Calculated properties

As replacing Ga (AsGa) in GaP (charge +2, atom: P with 1 As at 2.35 Å and 3 Ga at 2.42 Å, 2.4 Å from the defect) was studied in r²SCAN (remark: metastable, as the same atoms form a lower defect), where its ground-state Bader charge of P equals -0.56 e and its Bader charge difference Δq of P (defective minus pristine crystal) equals 0.24 e.